Simulation summary

MnFeCo2Ni4 (Pmm2), -4.5% (001) biaxial strain
functional: DFT (PBEsol)
calculated band gap: 0.00 eV

HfTaFe4 (P-3m1)
functional: r2SCAN meta-GGA
density: 11.51 g/cm³
mean distance to the nearest neighbour: 2.575 Å
lattice constant a: 4.915 Å
lattice constant c: 8.036 Å
mean distance from the Ta site to its 16 nearest neighbours: 2.898 Å

PdPt2AgO6 (Cmmm), +2.4% (001) biaxial strain
functional: SOGGA
volume: 11.7 Å³/atom

CdPbCu4O6 (Pmm2)
functional: rMS-RPBEl
remark: doubtful: it includes the strain energy of another functional's geometry
formation energy: -0.51 eV/atom

MgCoO2 (P4/mmm)
functional: r2SCAN meta-GGA
remark: not the ground state
volume: 9.3 Å³/atom

AgCu2PSe4 (I-42m)
functional: PET-MAD-S 1.6+D3(BJ) (machine-learned potential)
bulk modulus: 65 GPa

CrV2MoN4 (P-3m1), P-3m1 ordered phase, 9% dissimilar pairs
functional: r2SCAN meta-GGA
density: 7.220 g/cm³
mean distance to the nearest neighbour: 2.057 Å
lattice constant a: 2.754 Å
lattice constant c: 21.42 Å

LiAlSiGeO6 (P2), -0.5% (010) biaxial strain
functional: G0W0+BSE
binding energy of the lowest direct exciton: 1.275 eV
energy of the lowest bright exciton: 6.898 eV
refractive index at 589 nm with excitons: 1.543

Ba2Pd2Al (Fdd2)
functional: PET-OMat-S (machine-learned potential)
shear modulus (Hill average): 12.65 GPa
Young's modulus (Hill average): 34.23 GPa
Poisson's ratio (Hill average): 0.353
longitudinal speed of sound in a polycrystal: 3.023 km/s
transverse speed of sound in a polycrystal: 1.440 km/s
elastic Debye temperature: 158.8 K

Mn6C2O (P4_2/mnm)
functional: CHGNet 0.3.0 (machine-learned potential)
lowest optical phonon at the zone centre (negative if imaginary): -87.27 cm⁻¹

CIn4Cl6O (R3m), at 1 GPa
functional: evGW0@PBEsol
calculated smallest direct gap: 3.383 eV

MnSi6 (Cmcm), lattice parameters set to MnAl6 values
functional: TM
calculated band gap: 0.00 eV

TiRuO3 (R-3m)
functional: DFT (PBEsol)
lowest optical phonon at the zone centre (negative if imaginary): -507.5 cm⁻¹

Sc4InSnC2 (P-6m2)
functional: PET-OMAD-S (machine-learned potential)
elastic constant C44: 42.60 GPa
Poisson's ratio (Hill average): 0.242
longitudinal speed of sound in a polycrystal: 5.461 km/s
transverse speed of sound in a polycrystal: 3.186 km/s
elastic Debye temperature: 402.1 K

Zr3GeP (Cmcm)
functional: PET-OMAD-S (machine-learned potential)
bulk modulus: 117 GPa

FeCo2Rh (I-4m2)
functional: HSE06 hybrid DFT
remark: doubtful: it relaxed to a cell whose proportions differ from the given one's by over 8%
density of states within about 0.2 eV of the Fermi level: 0.371 states/eV per atom
spin polarisation near the Fermi level: -48.12 %
largest spin moment on one atom: 3.473 μB

HfZr2Se6 (P-31c), (0001) biaxial strain, ε∥ = +2%, ε⊥ = 0
functional: GLLB-SC
mean electron effective mass: 0.64 m_e

Cd6S5Te (R3), uniaxial [1-100] strain of +0.5%
functional: HSE06 hybrid DFT
volume: 27.0 Å³/atom

CeBiTe (P4/nmm)
functional: DFT (PBEsol)
density of states within about 0.2 eV of the Fermi level: 3.437 states/eV per atom
spin polarisation near the Fermi level: 85.73 %
largest spin moment on one atom: 0.692 μB

NaAlZr2O6 (Pmm2)
functional: HSE06@PBE
calculated smallest direct gap: 4.330 eV

Sr2WTiO6 (C2/m), -2.4% [100] uniaxial strain, lateral dimensions fixed
functional: SevenNet-l3i5 (machine-learned potential)
energy relative to the unstrained cell: 5.267 meV/atom
uniaxial stress, positive in tension: -5.374 GPa

MgCo2In (P4/mmm)
functional: mBEEF
formation energy: 0.09 eV/atom

Zn2InSb2 (Fmm2)
functional: r2SCAN meta-GGA
volume: 25.7 Å³/atom

NiRuCu3 (Imm2), +3.38% shear strain between [010] and [100]
functional: r2SCAN+rVV10
density of states within about 0.2 eV of the Fermi level: 0.881 states/eV per atom